At the HISS level, interstitial carbon near the interface of nitridated SiO2 on 4H-polytype SiC(11-20) (0.9 Å into the 4H-SiC from interface 2, bonded to 1 O at charge +2, bonded to 1 N + 3 Si at charge -2) (remark: one site in one model; not converged with the cell's size; its depth differs with its charge; the same calculation in HSE06 missed its lab check) shows a defect effective U parameter centered on charge state +1 of 0.69 eV.
According to TASK, Ga_i near the a-Al2O3/a-InGa3Zn2O8 interface (1.3 Å into the amorphous InGa3Zn2O8 from interface 1, bonded to 4 O at charge +3, bonded to 1 Ga + 3 O at charge +1) (remark: one site in one model; includes a wider rearrangement of the stack; the defect moves or rebonds away from this site; not converged with the cell's size; an unsure charge correction; the same calculation in HSE06 missed its lab check) has a defect effective U parameter centered on charge state +2 of -2.24 eV.
At the r2SCAN level, Ga vacancy near the pseudomorphic Al0.5Ga0.5N/GaN(0001) interface (interface 2: N-polar GaN(000-1) in contact with Al0.5Ga0.5N, site 3.5 Å into Al0.5Ga0.5N with 4 N neighbours) (remark: one site in one model; the defect moves or rebonds away from this site; a broken-symmetry spin state; the same calculation in HSE06 missed its lab check) shows a defect effective U parameter centered on charge state +2 of -1.02 eV and a defect effective U parameter centered on charge state +1 of 0.64 eV.